Within r2SCAN+rVV10, the band of the torsion of OH bonded to Si (one mode per cell) at the reacting site after the step O-H* + Mo(NMe2)4 → O-Mo(NMe2)3* + HNMe2 on α-cristobalite SiO2(101) with 4.9 single silanols per nm² (1.6 nm² cell) (remark: not checked against measurements; the product may have lower forms) is found to have an IIR per cell (E ⊥ surface) of 6.3 km/mol. Within r2SCAN+rVV10, the band of the skeletal bend at CH bonded to two C and Ru (mixed with the bend of CH bonded to two C and Ru; the 2nd highest in wavenumber of 4 such; one mode per cell) at the reacting site after the step RuCp2 → C10H9Ru* + H* (RuCp2 dissociates at a C-H bond of a ring) on bare Ru(0001) (1.0 nm² cell) (remark: not checked against measurements; the product may have lower forms) is found to have an IIR per cell (E ⊥ surface) of 0.2 km/mol. Within r2SCAN+rVV10, the band of the antisymmetric deformation of CH3 bonded to N (mixed with the antisymmetric deformation of CH3 bonded to Si; 4 modes per cell) at the reacting site before the step O-H* + O-SiMe2(NMe2)* → (O)2SiMe2* + HNMe2 (earlier: SiMe2(NMe2)2 binds at O-H and loses NMe2 as HNMe2) on hydroxylated α-Al2O3(0001), with 15.3 bridging OH per nm² (1.4 nm² cell) (remark: not checked against measurements) is found to have an IIR per cell (E ⊥ surface) of 13 km/mol. Within GGA-PBEsol, the band of the bend of OH bonded to Hf and In (the higher in wavenumber of 2 such; one mode per cell) at the reacting site before the step O-HfCl3* + H2O → O-HfCl2(OH)* + HCl (earlier: HfCl4 binds at O-H and loses Cl as HCl) on amorphous InGaZnO4 surface carrying 6.9 × 10¹⁴ OH/cm² (1.2 nm² cell) (remark: not checked against measurements; one small patch, and a learned potential made the glass; other bonds also changed, which the equation doesn't show; rough, from few k-points) is found to have an IR intensity per cell summed over both in-plane directions of 100 km/mol. Within GGA-PBEsol, the band of the rock of NH2 bonded to two Si (one mode per cell) at the reacting site before the step N-MoF5* + N2H4 → N-MoF4(NHNH2)* + HF (earlier: MoF6 binds at N-H and loses F as HF; one surface proton had also moved) on β-Si3N4(0001) functionalized with NH2 at 6.0/nm² and NH at 6.0/nm² (1.5 nm² cell) (remark: not checked against measurements; rough, from few k-points) is found to have an IR intensity per cell summed over both in-plane directions of 34 km/mol. Within GGA-PBEsol, the band of the Mo-O stretch of O bonded to Mo (one mode per cell) at the reacting site after the step MoO2Cl2 → MoO2Cl* + Cl* on clean TiO2(110) (rutile) (1.1 nm² cell) (remark: not checked against measurements; the product may have lower forms) is found to have an IIR per cell (E ⊥ surface) of 70 km/mol. The band of the La-O stretch of O bonded to La and Mo (mixed with the Mo-O stretch of O bonded to three La and Mo; the higher in wavenumber of 2 such; one mode per cell) at the reacting site after the step MoO2Cl2 → MoO2Cl* + Cl* on bare hexagonal La2O3(0001) (1.2 nm² cell) was studied in GGA-PBEsol (remark: not checked against measurements; the product may have lower forms), where its IIR per cell (E ⊥ surface) equals 36 km/mol. The band of the bend of NH bonded to three Ga (2 modes per cell) at the reacting site after the step N-H* + SiMe3(NMe2) → N-SiMe3* + HNMe2 on (10-10) face of GaN whose topmost Ga atoms each carry one NH2 and whose topmost N atoms each carry one H (1.0 nm² cell) was studied in r2SCAN+rVV10 (remark: not checked against measurements; the product may have lower forms), where its IIR per cell (E ⊥ surface) equals 5.1 km/mol. The band of the antisymmetric C-H stretch of CH3 bonded to C (12 modes per cell) at the reacting site after the step Si-H* + Mo(NtBu)2(NMe2)2 → Si-Mo(NtBu)2(NMe2)* + HNMe2 on H/Si(100)-(2×1) at 1 ML coverage (one H on each dimerized Si) (1.2 nm² cell) was studied in r2SCAN+rVV10 (remark: not checked against measurements; the product may have lower forms), where its IIR per cell (E ⊥ surface) equals 37 km/mol. The band of the O-H stretch of OH bonded to two Zr (one mode per cell) at the reacting site after the step O-H* + HfCl4 → O-HfCl3* + HCl on hydroxylated monoclinic ZrO2(001), with 7.5 bridging OH per nm² (1.1 nm² cell) was studied in GGA-PBEsol (remark: not checked against measurements; the product may have lower forms; rough, from few k-points), where its IR intensity per cell summed over both in-plane directions equals 77 km/mol. The band of the antisymmetric Si-C stretch of CH3 bonded to Si (mixed with the rock of CH3 bonded to Si; 2 modes per cell) at the reacting site after the step O-H* + SiMe3(NMe2) → O-SiMe3* + HNMe2 on (10-10) face of AlN whose topmost Al atoms each carry one OH and whose topmost N atoms each carry one H (0.9 nm² cell) was studied in r2SCAN+rVV10 (remark: not checked against measurements; the product may have lower forms), where its IIR per cell (E ⊥ surface) equals 0.0 km/mol. The band of the antisymmetric C-H stretch of CH3 bonded to C (3 modes per cell) at the reacting site after the step O-H* + AlEt3 → O-AlEt2* + C2H6 on hydroxylated monoclinic HfO2(-111), with 2.3 terminal OH and 2.3 bridging OH per nm² (1.3 nm² cell) was studied in GGA-PBEsol (remark: not checked against measurements; the product may have lower forms), where its IIR per cell (E ⊥ surface) equals 32 km/mol.